[r2SCAN+rVV10] freestanding (100)-oriented monoclinic Hf0.5Zr0.5O2 (P21/c) thin film with a thickness of 6 cation layers, alternating Hf/Zr layers, coverage of 3 H2O per 27 Å² surface cell on each side (remark: not checked against measurements): separation of cation layers 1 and 2 (layer 1 outermost, mean of the two faces) = 2.248 Å, separation of cation layers 2 and 3 (layer 1 outermost, mean of the two faces) = 2.789 Å, separation of cation layers 3 and 4 (layer 1 outermost, mean of the two faces) = 2.251 Å
[r2SCAN+rVV10] Ga-doped antipolar orthorhombic Pbca Hf0.5Zr0.5O2 with 6.25% Ga on the cation sites and 1.56% charge-compensating O vacancies on the O sites, Hf15Zr15Ga2O63 SQS supercell, one configuration, matched to the polar phase's (111) plane at +2% biaxial strain, own lowest-energy orientation: average AIM (Bader) charge of Ga = 1.99 e, average AIM (Bader) charge of Hf = 2.73 e, average AIM (Bader) charge of Zr = 2.69 e, average AIM (Bader) charge of O = -1.35 e
[r2SCAN + spin-orbit coupling] Zr2PdSb3 (P-4m2), r2SCAN structure: resistivity–mean free path product for transport along a, constant-λ approximation = 15.2 ×10⁻¹⁶ Ω m², c-axis ρ₀λ figure of merit in the constant-mean-free-path approximation = 76.6 ×10⁻¹⁶ Ω m², ρλ product (constant mean free path, from the direction-averaged conductivity) = 20.7 ×10⁻¹⁶ Ω m²
[PBE0-D3(BJ)/SMD//B3LYP-D4 with no outer waters] reaction [Al(H2O)6]³⁺ + SO3²⁻ ⇌ [Al(HSO3)(OH)(H2O)4]⁺ + H2O in aqueous solution, ligand, in any protonation state: sulfite (remark: the same calculation in ωB97M-V/SMD missed its lab check; the method's mean absolute error on like measurements is 8.8 log units): base-10 logarithm of the binding constant K at 25 °C = 26.6
[rev-vdW-DF2] reaction Ti(CH3CH(CH3)O)4(g) + 1/2 [AlI3]2(g) + 7/2 H2(g) → TiAl(s) + 4 CH3CH(CH3)OH(g) + 3 HI(g) (remark: this method missed its lab check, putting depositions too far uphill): ΔEel for the reaction = 6.68 eV, free energy change of the reaction at 200 °C, 1 bar of each gas = 5.18 eV, free energy change of the reaction at 300 °C, 1 bar of each gas = 4.82 eV, free energy change of the reaction at 400 °C, 1 bar of each gas = 4.49 eV
[DD-PBE0 on HSE06 geometries] hafnon (hafnium silicate), complex of an O monovacancy and a Hf monovacancy, charge -3, spin 1/2, about Cs symmetry, nucleus: O with 1 Si at 1.63 Å and 2 Hf at 2.19 to 2.28 Å, 1.63 Å from the atom with the most spin (remark: the sign means little, as η is near 1): ¹⁷O nuclear quadrupole coupling e²Qq/h = 3.34 MHz
[r2SCAN + Boltzmann transport with a constant mean free path] Mo2TaB2 (P4/mbm), r2SCAN-relaxed structure (remark: this method missed its lab check): apparent carrier concentration from the magnitude of the mean Hall coefficient at 295 K = 3.17 ×10²² cm⁻³, μH/λ at 295 K (mean free path λ in nm) = 1.93 cm² V⁻¹ s⁻¹
[r2SCAN + T-matrix and Boltzmann transport] indium arsenide, In-site Al, neutral defects at 1e20 cm⁻³ (remark: this method missed its lab check; the host's gap nearly or wholly closes in this functional): κL (300 K, defect mass perturbation only) = 19.4 W/mK, κL (300 K, defect IFC perturbation only) = 21.4 W/mK